Calculated properties

Pb4CdTe5 in I4/m
functional: PBEsol
calculated band gap: 0.00 eV

orthorhombic ordered Mo₀.₅W₀.₅Ge₂ in Cmmm, no. 65
functional: MS-B86bl
calculated band gap: 0.00 eV

orthorhombic ordered Ge₀.₇₅Si₀.₂₅ in Pmma, no. 51, (010) biaxial strain, ε = -1.5%
functional: r²SCAN0
calculated band gap: 1.53 eV

cubic Zn₄Si in Im3̄m, no. 229
functional: HSE06
calculated band gap: 0.00 eV

hexagonal SnHgYb in P6₃mc, no. 186, (0001) biaxial strain, ε = -1%
functional: r2SCAN
calculated band gap: 0.00 eV

trigonal CsGeTlCl₆ in P312, no. 149
functional: HSE12
calculated band gap: 2.79 eV

monoclinic Bi₄Se₃STe₂ in Pm, no. 6
functional: OFR2
calculated band gap: 0.95 eV

YNiSb in P63/mmc, on the lattice of YNiAs
functional: PBEsol
calculated band gap: 0.00 eV

orthorhombic YSI in Pmmn, no. 59
functional: rev-vdW-DF2
calculated band gap: 2.50 eV

kesterite SnCu₂BeS₄
functional: HSE06
calculated band gap: 1.87 eV

InGa4As5 in I-4
functional: optB88-vdW
remark: doubtful: the gap is so narrow that the bands may be crossed or inverted
calculated band gap: 0.11 eV
observed: Ga0.8In0.2As (alloy, F-43m): band gap 1.13 eV (film, 300 K, direct; epitaxial single crystal on (100) GaAs, n = 1e17-1e18 cm-3, electroreflectance)

orthorhombic AlAgZr₂ in Cmmm, no. 65
functional: HSE03
calculated band gap: 0.00 eV